{"compound": "Zr4GaB", "space_group": "P4/mcc", "method": "r2SCAN", "density of states within about 0.4 eV of the Fermi energy [states/eV per atom]": 0.996}
{"compound": "SrCuAl2", "space_group": "R-3m", "method": "PBEsol", "density of states within about 0.4 eV of the Fermi energy [states/eV per atom]": 0.585}
{"compound": "4Hb-tantalum(IV) selenide", "space_group": "P6_3/mmc", "system": "point defect Na_Ta (site 2 of 2), Na doping level: 25%", "method": "r2SCAN+D3(BJ)", "density of states within about 0.4 eV of the Fermi energy [states/eV per atom]": 0.562}
{"compound": "CaCu6Ge2", "space_group": "P4/mmm", "method": "HSE06", "density of states within about 0.4 eV of the Fermi energy [states/eV per atom]": 0.226}
{"compound": "ThPtIn", "space_group": "P-62m", "system": "point defect V_Th^0, supercell of 27 atoms", "method": "PBEsol", "density of states within about 0.4 eV of the Fermi energy [states/eV per atom]": 0.588}
{"compound": "ThSi2-type YSi2", "space_group": "I41/amd", "system": "Sc substituting for Y, 1 in 10", "method": "HSE06", "density of states within about 0.4 eV of the Fermi energy [states/eV per atom]": 0.332}
{"compound": "Hf6TiC5N2", "space_group": "Cm", "system": "point defect V_N^0 (next to 3 Hf and 3 Ti), supercell of 42 atoms", "method": "HSE06", "remark": "doubtful: the average over energy may be far from the value at the Fermi level itself, and can even change the other way", "density of states within about 0.4 eV of the Fermi energy [states/eV per atom]": 0.138}
{"compound": "LaY2Ag6Al6", "space_group": "Fmmm", "method": "PBEsol", "density of states within about 0.4 eV of the Fermi energy [states/eV per atom]": 0.524, "alloy formation enthalpy from the I4/mmm parent compounds YAg2Al2 and LaAg2Al2 [meV atom⁻¹]": 0.295}
{"compound": "Ca2Pd", "space_group": "P31m", "system": "point defect Ni_Pd (site 2 of 2), 1 of 9 replaced", "method": "r2SCAN+rVV10", "density of states within about 0.4 eV of the Fermi energy [states/eV per atom]": 0.464}
{"compound": "MgAu14Cu", "space_group": "P4/mmm", "system": "Zn substituting for Au (site 4 of 5), 1 in 28", "method": "r2SCAN+SOC", "density of states within about 0.4 eV of the Fermi energy [states/eV per atom]": 0.295}
{"compound": "Mg3Pt2Au", "space_group": "P4/mmm", "method": "PBEsol", "density of states within about 0.4 eV of the Fermi energy [states/eV per atom]": 0.257}
{"compound": "GeCu2O4", "space_group": "Fddd", "system": "point defect P_Ge, 1 of 4 replaced", "method": "HSE06", "remark": "not the ground state", "density of states within about 0.4 eV of the Fermi energy [states/eV per atom]": 0.157, "spin polarization around the Fermi energy [%]": -99.98, "net magnetic moment of the simulation cell (spin only) [μB]": 7, "maximum local spin moment [μB]": 0.690}